Calculated properties

Within PBEsol+U+V (U and V by linear response), LiAlCr4O6 in C222 (element: Cr) is found to have a largest atomic magnetic moment from PBEsol+U+V of 3.01 μB.